First-principles data

compound; theory; remark; ΔH_298K of reaction [kJ mol⁻¹]
gas-phase reaction SiH3OCH3 → SiH2OCH3 + H; optB88-vdW//PBE0-D3(BJ); not checked against measurements; 373.8